DFT results

We ran r2SCAN+rVV10 on the (11-20) facet of hexagonal InY$_{2}$ in P6$_{3}$/mmc, no. 194 and found that its E$_{surf}$ is 1.10 J m⁻².

When monoclinic Pt$_{2}$CuS$_{4}$ in P2/m, no. 10 is calculated with DFT-r2SCAN, the high-frequency dielectric constant is 17.01, the lowest optical phonon frequency is 74 cm^-1, the ω$_{max}$(Γ) with LO–TO splitting is 397 cm^-1, the maximum refractive index n over all polarization directions is 4.84 and the mean Born dynamical charge on Pt is 0.75 e.

When monoclinic MgCa$_{2}$Cl$_{6}$ in C2/m, no. 12 is calculated with r2SCAN+U+rVV10, the total magnetic moment per atom is 0.00 Bohr magnetons per atom.

We ran r2SCAN+rVV10 on monoclinic CdCu$_{2}$SiSe$_{4}$ in Pc, no. 7 and found that its formation enthalpy is -0.45 eV/atom.